Computed values

- Ga4Al4N2As5P [Cm, No. 8]: GFN1-xTB (tight binding) modulus of rigidity (Hill average) 34.54 GPa, Hill-averaged Young's modulus 87.84 GPa, frequency of the highest optical mode at Γ in the computed cell 463.1 1/cm, mixing energy relative to Ga2Al2NP3 and Ga2Al2NAs3 in the Cm structure -5.420 meV atom⁻¹, Poisson's ratio νH in the Hill approximation 0.272, Vickers hardness (empirical model) 5.216 GPa
- rock-salt AgCl [Fm-3m]: GFN1-xTB (tight binding) modulus of rigidity (Hill average) 8.93 GPa, Hill-averaged Young's modulus 25.58 GPa, elastic stiffness constant C11 105.2 GPa, elastic stiffness constant C12 42.25 GPa, elastic stiffness constant C44 2.41 GPa, Poisson's ratio νH in the Hill approximation 0.433; vs experiment: shear modulus = 7.1 GPa, Young's modulus = 20 GPa, C11 = 60.1 GPa (single crystal, 293 K, ultrasonic), C12 = 36.11 GPa (NaCl type, single crystal, 300 K), C44 = 6.22 GPa (cubic, single crystal, 298 K), Poisson's ratio = 0.4 (face centered cubic)